Calculated properties

We ran r2SCAN and HSE06 on tetragonal V₅CuK₄O₁₅Cl [#75] (remark: signs depend on the cell's orientation) and found that its piezoelectric strain coefficient (d14) is -0.8 pC/N, its piezoelectric strain coefficient (d15) is 9.2 pC/N, its piezoelectric strain coefficient (d31) is -1.2 pC/N and its piezoelectric strain coefficient (d33) is 12.8 pC/N.
When valence-band holes in wolframite TaInO₄ is calculated with r2SCAN with spin–orbit coupling, the highest power factor over relaxation time (300 K) is 19 ×10¹⁰ W/(m K² s), the highest power factor over relaxation time (600 K) is 32 ×10¹⁰ W/(m K² s) and the highest power factor over relaxation time (900 K) is 35 ×10¹⁰ W/(m K² s).
We ran r²SCAN on tetragonal Al₈Fe₄U [#139] and found that its mean linear thermal expansion (1000 K) is 12.3 ppm/K and its mean linear thermal expansion (1300 K) is 12.4 ppm/K.
We ran r2SCAN+rVV10 on orthorhombic Ba₃SiO [#62] and found that its thermal pressure at 300 K (a) is 1.1 MPa/K, its thermal pressure at 300 K (b) is 1.6 MPa/K and its thermal pressure at 300 K (c) is 1.9 MPa/K.
When orthorhombic CuGeO3 [Pmma] is calculated with r2SCAN+rVV10, the highest mode slope is 0.4 cm-1/GPa, the highest mode Gruneisen parameter is 0.02, the least Gruneisen parameter of modes from 50 cm-1 is -1.02 and the bulk modulus is 48 GPa. In the lab, CuGeO3 (Pmma) shows a bulk modulus of 40 GPa.
When rhombohedral La₂OSeF₂ [#166] is calculated with r²SCAN, the static dielectric constant is 16.
When tetragonal Ru₂MgO₆ [#136] (temperature: 300 K) is calculated with r²SCAN, the lattice thermal conductivity (a) is 19 W/(m K), the lattice thermal conductivity (b) is 19 W/(m K) and the lattice thermal conductivity (c) is 23 W/(m K).
When valence-band holes in monoclinic PdP₂O₆ [#15] is calculated with HSE06 with spin–orbit coupling (remark: The holes are so heavy that they may hop rather than move in bands, which the calculation assumes), the Seebeck coefficient at 900 K (doping 1e+18 per cm³) is 838 μV/K, the Seebeck coefficient at 900 K (doping 1e+19 per cm³) is 639 μV/K, the Seebeck coefficient at 900 K (doping 1e+20 per cm³) is 440 μV/K and the Seebeck coefficient at 900 K (doping 1e+21 per cm³) is 238 μV/K.
We ran r2SCAN+rVV10 and r2SCAN on rhombohedral MgSe [#160] and found that its largest shear thickness coupling k2 is 5.5 %, its largest clamped film e31f is 0.36 C/m² and its largest harvesting figure is 2.1 GPa.
When valence-band holes in NaCl-type NaI is calculated with HSE06 with spin–orbit coupling, the Seebeck coefficient at 600 K (doping 1e+18 per cm³) is 700 μV/K, the Seebeck coefficient at 600 K (doping 1e+19 per cm³) is 502 μV/K, the Seebeck coefficient at 600 K (doping 1e+20 per cm³) is 307 μV/K and the Seebeck coefficient at 600 K (doping 1e+21 per cm³) is 136 μV/K.
We ran r2SCAN and HSE06 on monoclinic CuNa₂P₄O₁₂ [#15] and found that its strongest infrared line is 888 cm-1, its strongest infrared line's intensity is 2520 km/mol, its total infrared intensity is 12116 km/mol and its highest polar longitudinal frequency is 1323 cm-1.
When monoclinic YPO₄·2H₂O [#15] is calculated with r2SCAN+rVV10, the highest phonon frequency is 3501 cm-1, the highest longitudinal phonon frequency at gamma is 3501 cm-1, the mean phonon frequency is 861 cm-1, the Debye temperature of the mean phonon frequency is 1651 K, the widest phonon gap is 1539 cm-1 and the zero point energy is 160.1 meV/atom.